Simulation summary

rev-vdW-DF2//r2SCAN+rVV10 predicts that bis(ethylcyclopentadienyl)ruthenium adsorbed on a full inhibitor layer of butanal (bound by butanal → C4H7O* + ½ H2; 5.6 per nm²), less one molecule per cell, on TiN(100) (clean surface) (slab cell with a surface area of 1.78 nm²) (remark: not checked against measurements) has a molecular adsorption energy (negative if bound) of -0.51 eV.
ωB97X-D3(BJ) gives the gas-phase reaction Hf(CH3)2Cp2 + SiH(OSiH3)3 → HfH(CH3)Cp2 + Si(CH3)(OSiH3)3 (second reactant: a molecular model of a hydride; surface modeled: silica) a Hf-C distance (reacting bond in the first reactant) of 2.25 Å, a Hf-C Mayer bond order (reacting bond in the first reactant) of 1.07, a Hirshfeld charge on the Hf in the first reactant of 0.53 e, a Si-H distance (reacting bond in the second reactant) of 1.47 Å, a Si-H Mayer bond order (reacting bond in the second reactant) of 0.97 and a Hirshfeld charge on the Si at the reaction site in the second reactant of 0.56 e.
PBE0-D3(BJ)//ωB97X-D3(BJ) gives the product complex for the gas-phase ligand-exchange reaction TaBr5 + AlCl3 → TaBr4Cl + AlBrCl2 (S = 0) (remark: not checked against measurements) an enthalpy at 298 K relative to the separated reactants of -100.4 kJ/mol.
binary-encounter-Bethe (BEB) theory on Hartree-Fock orbitals with an ωB97M-V threshold predicts that gaseous MoO(NMe2) (name: (dimethylamido)oxomolybdenum) (remark: not checked against measurements; Hartree-Fock's electronic state may differ from DFT's) has a total electron-impact ionization cross section at 50 eV of 12.4 Å², a total electron-impact ionization cross section at 70 eV of 13.3 Å², a total electron-impact ionization cross section at 100 eV of 13.2 Å², a total electron-impact ionization cross section at 200 eV of 10.8 Å², a total electron-impact ionization cross section at 500 eV of 6.46 Å² and a total electron-impact ionization cross section at 1000 eV of 3.95 Å².
r2SCAN+rVV10 gives the reaction O-H* + hexyne → O-(hexyne·H)* (hexyne = 3-hexyne) on hydroxylated ZrO2(-111) in the monoclinic phase, with 4.5 bridging OH/nm² (slab cell with a surface area of 1.33 nm²) a lower bound on the transition state's imaginary frequency of 255 cm-1 and a zero-point correction to the transition-state energy (relative to the separated reactants) of 0.00 eV.
r2SCAN on HSE06 geometries gives P on C's site next to interstitial H in 4H-SiC (P63mc) (4H polytype, charge +1, spin 1/2, on the hexagonal site of C, about Cs symmetry, nucleus: C with 4 Si at 1.86 to 1.90 Å, 4.8 Å from the atom with the most spin) (remark: this charge is never the stable one; in a test radical the isotropic part was over 25% off the all-electron value) an isotropic ¹³C hyperfine coupling a of 15.7 MHz and an axial ¹³C hyperfine coupling b (A∥ = a + 2b) of 2.89 MHz.
DFT-PBEsol gives interstitial H at the metastable form of the coincidence interface of Al3Sc(111) with N-terminated wurtzite AlN(000-1) (one solute atom per 1.16 nm², matched at 4:13 surface cells, rotated by 13.9°, AlN strained by 3.2% and 3.2%) (remark: the same calculation in r2SCAN missed its lab check; an idealized interface, with no sites tried inside the AlN; the clean interface may be only metastable; the conductor would break within itself first; the fracture surfaces are metastable) a Rice-Wang change in the work of separation per solute atom (negative if embrittling) (solute on the Al3Sc fracture surface) of -0.39 eV.
r2SCAN + SOC + Boltzmann transport gives Zr2Si (I4/mcm) (remark: the same calculation in r2SCAN missed its lab check) a phonon-limited resistivity at 373 K (along a) of 40.3 μΩ cm, a phonon-limited resistivity at 373 K (along c) of 15.5 μΩ cm and a phonon-limited resistivity at 373 K (averaged over directions) of 26.3 μΩ cm.
DFT (r2SCAN) gives a Ga atom (neighbours O at 1.78, 1.80 and 1.81 Å; nearest metal Ga at 2.58 Å; 1.83 Å from the defect) at an O vacancy (charge +1; the missing O was bonded to 3 Ga; nearest metals Ga at 1.8 Å, Ga at 2.0 Å, Ga at 2.4 Å, Ga at 2.8 Å and Zn at 3.4 Å) in amorphous InGaZnO4 (cooled at 3 K/ps) (remark: not checked against measurements; a learned potential made the glass; this method's Ga and In couplings were 30 to 70% too small in two measured radicals; the isotropic part lacks core polarization; this form is never the stable one in HSE06) an isotropic ⁶⁹Ga hyperfine coupling of 148 MHz, a principal ⁶⁹Ga hyperfine value (smallest in size) of 98.0 MHz, a principal ⁶⁹Ga hyperfine value (middle in size) of 108 MHz and a principal ⁶⁹Ga hyperfine value (largest in size) of 239 MHz.
ωB97M-V//ωB97X-D3(BJ) predicts that gaseous SiHSiH (remark: not checked against measurements) has an adiabatic electron affinity of 0.74 eV.
HSE06 ΔSCF on r2SCAN geometries gives an In atom (neighbours O at 2.10, 2.11, 2.11 and 2.22 Å; H at 1.97 Å; nearest metal In at 3.24 Å; 1.97 Å from the defect) at an O vacancy holding one H (charge -1; as H on metal; the missing O was bonded to 3 In; nearest metals In at 2.1 Å, In at 2.2 Å, In at 2.4 Å, Ga at 2.9 Å and In at 3.5 Å) in amorphous In-Ga-Zn oxide (In:Ga:Zn = 10:1:1) (remark: not checked against measurements; a learned potential made the glass; it may ionize in a larger cell; metals trap two of the electrons, and in HSE06 such forms are almost never as stable as charge +1; includes a lasting rearrangement of the glass; without the cell's charged background, about 0.2 eV higher per unit of positive charge) a core-level In 3d binding-energy shift (relative to its element's mean in the defect-free film) of 0.08 eV.
hybrid DFT (HSE06) predicts that an N vacancy near the interface of SiO2 on Si3N4 (3.1 Å into the amorphous Si3N4 from interface 1, at a site bonded to 3 Si) (remark: one site in one model; a metastable level; a nearby site is lower; a lower state of another sort isn't counted; not converged with the cell's size; this method missed its lab check) has a transition level above valence band of amorphous Si3N4 (-2/-3) of 2.74 eV, a transition level below conduction band of amorphous Si3N4 (-2/-3) of 1.71 eV, a transition level above valence band of amorphous SiO2 (-2/-3) of 5.15 eV and a transition level below conduction band of amorphous SiO2 (-2/-3) of 2.32 eV.